- Ca6PdSb2 (P-62m): DFT-PBEsol elastic constant C33 63.23 GPa, elastic constant C44 22.94 GPa, Poisson's ratio (Hill average) 0.271
- NbZr2HfN4 (R3m, #160): DFT-PBEsol elastic constant C33 443.7 GPa, elastic constant C44 213.0 GPa, Poisson's ratio (Hill average) 0.261, longitudinal speed of sound in a polycrystal 7.351 km/s, transverse speed of sound in a polycrystal 4.181 km/s, elastic Debye temperature 615.6 K
- TiCuSn4 (P4/mcc): DFT-r2SCAN elastic constant C33 131.3 GPa, elastic constant C44 13.27 GPa, Poisson's ratio (Hill average) 0.350, longitudinal speed of sound in a polycrystal 3.872 km/s, transverse speed of sound in a polycrystal 1.858 km/s, elastic Debye temperature 225.3 K
- Co9NbTa2 (R-3m, #166): DFT-PBEsol elastic constant C33 510.5 GPa, elastic constant C44 124.5 GPa, Poisson's ratio (Hill average) 0.280, longitudinal speed of sound in a polycrystal 6.233 km/s, transverse speed of sound in a polycrystal 3.443 km/s, elastic Debye temperature 505.4 K
- ZnV4C2S (P-6m2, #187): DFT-PBEsol elastic constant C33 290.8 GPa, elastic constant C44 132.3 GPa, Poisson's ratio (Hill average) 0.229, longitudinal speed of sound in a polycrystal 7.690 km/s, transverse speed of sound in a polycrystal 4.559 km/s, elastic Debye temperature 670.7 K
- Bi2TiZr6 (P-62m, #189): DFT-PBEsol elastic constant C33 122.0 GPa, elastic constant C44 65.59 GPa, Poisson's ratio (Hill average) 0.314
- Zn2Cu7Ca3 (R-3m, #166): DFT-PBEsol elastic constant C33 143.8 GPa, elastic constant C44 33.50 GPa, Poisson's ratio (Hill average) 0.341, longitudinal speed of sound in a polycrystal 4.503 km/s, transverse speed of sound in a polycrystal 2.211 km/s, elastic Debye temperature 294.0 K
- AgAuBaGe2 (I-4m2, #119): DFT-PBEsol elastic constant C33 111.4 GPa, elastic constant C44 43.39 GPa, Poisson's ratio (Hill average) 0.288, longitudinal speed of sound in a polycrystal 3.679 km/s, transverse speed of sound in a polycrystal 2.008 km/s, elastic Debye temperature 237.7 K
- TaSi2C3 (I-4m2, #119): DFT-PBEsol elastic constant C33 318.6 GPa, elastic constant C44 79.41 GPa, Poisson's ratio (Hill average) 0.331, longitudinal speed of sound in a polycrystal 7.005 km/s, transverse speed of sound in a polycrystal 3.519 km/s, elastic Debye temperature 518.8 K
- La3RhPt2Sn3 (P-62m): DFT-PBEsol elastic constant C33 172.3 GPa, elastic constant C44 56.50 GPa, Poisson's ratio (Hill average) 0.297, longitudinal speed of sound in a polycrystal 4.116 km/s, transverse speed of sound in a polycrystal 2.211 km/s, elastic Debye temperature 259.0 K
- PdPt8 (I4/mmm, #139): DFT-PBEsol elastic constant C33 345.7 GPa, elastic constant C44 79.32 GPa, Poisson's ratio (Hill average) 0.391, longitudinal speed of sound in a polycrystal 4.231 km/s, transverse speed of sound in a polycrystal 1.792 km/s, elastic Debye temperature 244.8 K
- RaCa2Sb2 (P-3m1): N12 elastic constant C33 42.78 GPa, elastic constant C44 22.03 GPa, Poisson's ratio (Hill average) 0.265, longitudinal speed of sound in a polycrystal 3.332 km/s, transverse speed of sound in a polycrystal 1.885 km/s, elastic Debye temperature 183.5 K